DFT results

A neutral O vacancy (2-fold site) in MnCu₂O₅ (C2/m, monoclinic) (supercell size: 32 atoms) was studied in DFT-r2SCAN, where its density of states within about 0.4 eV of the Fermi energy equals 0.339 states/eV per atom, its near-E_F spin polarization equals 20.19 % and its net spin magnetic moment per cell equals 5.26 μ_B.
The (100) surface of Co2B (I4/mcm) (7.4 Å film) was studied in DFT-HSE06, where its theoretical E_gap equals 0.00 eV. In experiments on bulk Co2B (I4/mcm), the band gap is 0 eV (a metal, no gap).
The (001) surface of RhNi5Cu6 (P2/m) (6.1 Å film) was studied in DFT-PBEsol, where its vacuum work function equals 5.12 eV.
ordered AlP₀.₈Sb₀.₂ (100) (I-4, tetragonal) (film 4.4 angstroms in thickness) was studied in DFT-PBEsol, where its ionization potential (IP) equals 5.08 eV.